First-principles data

* ZrNbMn₂B₈ (space group P2/m): r2SCAN cell volume per atom 9 Å³/atom
* In₃C₂ (space group P321): r2SCAN cell volume per atom 21 Å³/atom
* ReFeNi₂ (space group Pmma): r2SCAN cell volume per atom 12 Å³/atom
* MgMo2Se7 (space group P21): r2SCAN+rVV10 cell volume per atom 23 Å³/atom
* TiMn3RuP4 (space group P21/m): r2SCAN+rVV10 cell volume per atom 15 Å³/atom
* NiSb2Te5 (space group P-1): r2SCAN+rVV10 cell volume per atom 30 Å³/atom
* Cu₂RuO₅ (space group P1̄): r2SCAN cell volume per atom 10 Å³/atom
* YRuVO₆ (space group C2): r2SCAN cell volume per atom 12 Å³/atom
* Mn₂Al (space group I4/mmm): r2SCAN cell volume per atom 14 Å³/atom
* Hf₃WN₆ (space group I2₁2₁2₁), without spin polarization: r2SCAN cell volume per atom 12 Å³/atom
* Cu2CoSe3 (space group Cc): r2SCAN+rVV10 cell volume per atom 20 Å³/atom
* NbAsO₃ (space group P2₁/m): r2SCAN+rVV10 cell volume per atom 16 Å³/atom
* CsVF3 (space group P63/mmc): r2SCAN+U cell volume per atom 16 Å³/atom
* Sr₂NiPd₃ (space group R3̄m): r2SCAN cell volume per atom 19 Å³/atom
* ZrTiWS₇ (space group Pm): r2SCAN+rVV10 cell volume per atom 20 Å³/atom
* Zn₂S₃ (space group Pmn2₁): r2SCAN+rVV10 cell volume per atom 20 Å³/atom